Simulation summary

Compound & Symmetry & Case & Theory & Strain energy Es [meV atom⁻¹] & Mean in-plane stress σ∥ (positive = tensile) [GPa] \\
\hline
PbPd7P2 & I4/mmm, #139 & +2.4% biaxial strain in the (001) plane, other dimensions held & PET-OMat-S (machine-learned potential) & 17.34 & 6.696 \\